First-principles data

Within DFT-PBE, Hf3AuZn2 (P-3m1) (+3% uniaxial strain along [0001]) is found to have a theoretical band gap of 0.00 eV. In experiments on Ga2O3 (C2/m), the band gap is 4.9 eV (bulk). Within DFT-PBE, Ga2O3 (R3m) is found to have a theoretical band gap of 1.70 eV. Pt3ZnO6 (Cmmm) (+1.5% uniaxial strain along [100], other dimensions held) was studied in HSE06@PBE, where its theoretical band gap equals 1.18 eV. Within PBEsol+D3(BJ), AgHF2 (R-3m) is found to have a theoretical band gap of 1.37 eV. ordered W0.5Mo0.5Te2 (P-6m2) (-1.5% biaxial strain in the (0001) plane, other dimensions held) was studied in HSE06@PBE, where its theoretical band gap equals 1.04 eV. Measurements on unstrained LiNbO3 (R3c) find a band gap of 4.0 eV (approximate). LiNbO3 (P4mm) (+3.38% shear strain between [001] and [110]) was studied in HSE06@PBE, where its theoretical band gap equals 3.83 eV. ordered In0.25Ga0.25Al0.5N (P-42m) was studied in HSE06@PBE, where its theoretical band gap equals 3.12 eV. As measured, Al2O3 (R-3c) has a band gap of 8.7 eV (hR10, ceramic, >99% purity). alpha-Al2O3 (R-3c) was studied in HSEsol, where its theoretical band gap equals 7.92 eV.